[HSE03] tetragonal Nb₅Se₄ [I4/m, tetragonal]: average DOS within approximately ±0.2 eV of the Fermi level = 0.437 states/eV per atom
[DFT (r2SCAN)] (110) tetragonal Y₃AuZn₂ surface [P4/mmm, tetragonal], 7.5 Å slab: mean NN distance = 3.019 Å, geometric slab thickness excluding atomic radii = 5.065 Å, shortest interatomic distance = 2.949 Å
[DFT (r2SCAN)] (100) monoclinic Mg₃Pt₇ surface [C2/m, monoclinic], 6.9 Å slab: average DOS within approximately ±0.2 eV of the Fermi level = 0.727 states/eV per atom
[vdW-DF3-opt2] monoclinic CsGaSe₂ [C2/c, monoclinic]: harmonic average of the effective mass of holes over crystal directions = 1.596 m0
[r2SCAN+SOC] (110) tetragonal HfAlC₂ surface [P4/mmm, tetragonal], 13.5 Å slab: E_surf = 1.35 J/m²
[GW (G₀W₀@r2SCAN)] InGa3As2Sb2 [C2]: calculated largest Eg near the Fermi energy = 0.750 eV, calculated HOMO-LUMO gap = 0.750 eV
[MS-PBEl] tetragonal Mg₅HfAg₄ [P4/mmm, tetragonal] (remark: doubtful: it includes the strain energy of another functional's geometry): E_form = -0.19 eV atom⁻¹
[DFT (r2SCAN)] In3Ga4P6As [Cm], neutral In interstitial, 28-atom cell: maximum atomic displacement in the host lattice = 2.381 Å
[rVV10] monoclinic Mo₂SSeTe₂ [Cm, monoclinic], 2D slab, 2L: harmonic average of the effective mass of holes over crystal directions = 2.174 m0
[optB88-vdW] monoclinic TaSn₃SSe₇ [Pm, monoclinic], 2D slab, layer count 1: WF = 5.50 eV
[DFT (PBEsol)] monoclinic Cd₄SeTe₃ [Pc, monoclinic], neutral Cd on the Te site (Cd_Te) (site 3 of 3), 32 atoms per supercell, pure elements as reference (remark: doubtful): E_form = 2.54 eV
[Stillinger-Weber (force field)] orthorhombic CdZn₃S₃Te [Imm2, orthorhombic]: bulk modulus B0 = 78 GPa
[DFT (PBEsol)] cubic Zn₄TeS₃ [P4̄3m, cubic]: E_form = -0.66 eV atom⁻¹
[DFT (PBEsol)] orthorhombic Au₈Ag₃In₂ [Cmmm, orthorhombic], neutral Au on the Ag site (Au_Ag) (12-fold site), 26-atom simulation cell: average DOS within approximately ±0.4 eV of the Fermi level = 0.302 states/eV per atom
[DFT (PBEsol)] (100) tetragonal Sc₂ZrAl₅ surface [I4/mmm, tetragonal], 4.1 Å slab: WF = 3.89 eV
[DFT-LDA] (112̄0) hexagonal niobium disilicide surface, 8.7 Å slab (remark: doubtful: it includes the strain energy of another functional's geometry): E_surf = 2.41 J/m²
[rVV10] tetragonal Zn₃Sn₅O₈ [P4mm, tetragonal]: E_form = -1.31 eV atom⁻¹
[SevenNet-0 (machine-learned potential)] CrAlF6 [R-3], (11-20) surface, 9.9 Å film: E_surf = 0.81 J/m²
[hybrid DFT (HSE06)] orthorhombic Co₃PdFe [Cmcm, orthorhombic]: calculated Eg = 0.00 eV
[DFT (PBEsol)] CuAg3Hf2P4 [Cm]: volume per atom = 17.2 A^3/atom
[DFT (r2SCAN)] triclinic V₈GaC₄ [P1̄, triclinic], neutral C vacancy (Vac_C) (site 1 of 2), 26 atoms per supercell, pure elements as reference: E_form = 2.52 eV
[HSE12s] (110) tetragonal CaSc₂In₃ surface [P4/mmm, tetragonal], 10.1 Å slab: WF = 3.64 eV
[EV93] K4ZnCdPbSn [Cm] (remark: doubtful: the gap is so narrow that the bands may be inverted): harmonic average of the effective mass of holes over crystal directions = 0.757 m0
[DFT (PBEsol)] Al4Ga2PN5 [C2] (remark: doubtful: the gap is so narrow that the bands may be inverted): average electron effective mass = 0.28 m0
[MACE-MPA-0 (machine-learned potential)] monoclinic InGa₃Al₄As₈ [Pm, monoclinic], neutral In vacancy (V_In), 64 atoms per supercell, pure elements as reference: E_form = 2.18 eV
[hybrid DFT (HSE06)] tetragonal Ba₇BiSb₂O₂ [I4/mmm, tetragonal], neutral O vacancy (V_O), 24 atoms per supercell, pure elements as reference (remark: doubtful: it includes the strain energy of another functional's geometry): E_form = 6.28 eV
[DFT-LDA] orthorhombic Na₂CdBr₃Cl [Amm2, orthorhombic]: E_form = -1.55 eV atom⁻¹
[PBEsol+DMFT] MnFe4 [R-3m], (0001) surface, 12.1 Å film: largest paramagnetic-state d-shell local moment at long times = 2.493 μB, maximum equal-time d-shell moment = 2.922 μB
[HSEsol] (100) tetragonal Cs₂AuH₅ surface [I4mm, tetragonal], 6.2 Å slab (remark: doubtful: it includes the strain energy of another functional's geometry): E_surf = 0.14 J/m²
[DFT (r2SCAN)] Pd2Au3In2, (100) film, about 9 Å thick (on the ordered crystal's own axes), with Cu for the outermost Pd (remark: doubtful): average DOS within approximately ±0.2 eV of the Fermi level = 0.454 states/eV per atom
[hybrid DFT (HSE06)] tetragonal BeCu₂SnTe₄ [I4̄, tetragonal], Bi atom occupying a Te lattice site (Bi_Te), on 1 of 16 sublattice sites: calculated largest Eg near the Fermi energy = 0.360 eV, calculated HOMO-LUMO gap = 0.000 eV
[DFT (r2SCAN)] monoclinic Mo₆MnFeAl₄C₄ [Cm, monoclinic]: magnetic moment per atom = 0.18 μ_B/atom